* NiPdCu<sub>4</sub>Zn<sub>6</sub> [#139]: r2SCAN density ρ 8.921 g/cm3, average distance from each atom to its closest neighbor 2.533 Å